AM05 predicts that ScPd2Li [Fm-3m] has a density of states N(E) averaged over approximately E_F ± 0.2 eV of 0.499 states/eV per atom and a mean Fermi speed of 5.252 10⁵ m/s.
r2SCAN gives PtAuAs2 [P-3m1] an average volume per atom of 19.2 Å^3/atom.
r2SCAN gives MnNiTe₂O₈ [P-3m1] (in the MnNiSe₂O₈ lattice) a maximum atom-resolved spin moment of 4.425 Bohr magnetons.
r²SCAN+rVV10 predicts that NbW₂S₄Se₂ [P-3m1] has a theoretical density of 7.108 g/cm3, a mean nearest-neighbor separation of 2.464 Å, a lattice parameter along the a axis of 3.310 Å, a cell length c of 18.39 Å and an average Nb-site bond length (6 nearest neighbors) of 2.465 Å.
HSE06+BSE predicts that YZrSbO₆ [P-31m] has an index of refraction n at a wavelength of 589 nm accounting for electron-hole attraction of 2.023.
SevenNet-0 (machine-learned potential) predicts that ZrRuFePb intermetallic [F-43m] has an enthalpy of formation of -0.07 eV atom⁻¹.
MACE-MPA-0 (machine-learned potential) gives chromium ruthenium phosphide (CrRuP) [Pnma] (7.5 GPa) (remark: doubtful: it relaxed to a cell whose proportions differ from the given one's by over 8%) an average volume per atom of 12.2 Å^3/atom.
HSE12s gives CaAg6Ge2 [P4/mmm] (+2% biaxial strain in the (001) plane, other dimensions held) a calculated E_g of 0.00 eV.
PBEsol gives Sr4PbS5 [I4/m] (remark: doubtful) an average electron effective mass of 0.45 m_0.
PBEsol predicts that calcium lanthanum indium sulfide (Ca₂LaInS₄) [Imma] (Imma site ordering, fraction of unlike pairs = 62%) has an energy relative to the P2/m ordering of 8.228 meV/atom.
PBEsol gives cerium iron germanide (Ce₂FeGe₄) [Amm2] ([100] axis strained uniaxially by -2%) a distance from iron to the furthest atom in its first coordination sphere of 2.358 Å and an average transverse strain of 0.529 %.
PBEsol predicts that Tl₂CdGeS₄ [I-42m] has an elastic modulus C13 of 18.75 GPa, an elastic modulus C33 of 94.28 GPa, an elastic modulus C44 of 8.69 GPa, a Poisson's ratio (Hill) of 0.333, a longitudinal wave velocity of the polycrystalline aggregate of 2.840 km/s and a polycrystalline shear wave velocity of 1.420 km/s.
MACE-MPA-0 (machine-learned potential) gives SrNbNO₂ [P4/mmm] an average volume per atom of 13.7 Å^3/atom.
PBEsol gives titanium telluride (Ti₂Te₃) [R-3] a density of states N(E) averaged over approximately E_F ± 0.2 eV of 0.678 states/eV per atom.
r²SCAN+D3(BJ) gives CH₃SiNO [Pnma] (+2% (001) biaxial strain) a calculated E_g of 6.26 eV.
PBEsol+DMFT gives Mn₃Pd₄In intermetallic [I4/mmm] (remark: not the ground state) a maximum dynamically screened moment of a d shell in the paramagnetic state of 3.951 Bohr magnetons and an instantaneous d-shell moment (maximum over sites) of 4.036 Bohr magnetons.
mTASK predicts that mercury zinc selenide (HgZn₆Se₇) [R3m] has a calculated E_g of 1.63 eV.
r²SCAN+SOC gives Cu₅Zn₄Ga intermetallic [P4/mmm] (remark: doubtful: it includes the strain energy of another functional's geometry) an enthalpy of formation of -0.09 eV atom⁻¹.
EAM (force field) gives AgCu₂Al₄ intermetallic [R-3m] (8 GPa) an average volume per atom of 14.3 Å^3/atom.
HSE06+D3(BJ) gives Hf₂PtS₂Se₄ [Cm] an average electron effective mass of 1.32 m_0.
PBEsol predicts that spinel Ge₂SiN₄ (-2.25% (001) biaxial strain) has a calculated lowest direct bandgap of 1.483 eV.
SOGGA gives Hf₂ZnAl intermetallic [P4/mmm] an average volume per atom of 17.6 Å^3/atom.
evGW0@r²SCAN gives Hg2GeTe4 [I-42m] an E_onset (α = 10 μm⁻¹) of 1.987 eV, a spectral reflectance at 589 nm of 38.07 %, a n at 589 nm of 4.080, an absorption index k at 589 nm of 0.741, a n at 193 nm of 1.680 and an absorption index k at 193 nm of 1.802.
HSE06 predicts that CdHfO3 [R3] (R3 order with 88% unlike pairs) has a theoretical density of 8.730 g/cm3, a mean nearest-neighbor separation of 2.093 Å, a lattice parameter along the a axis of 5.541 Å and a cell length c of 29.09 Å.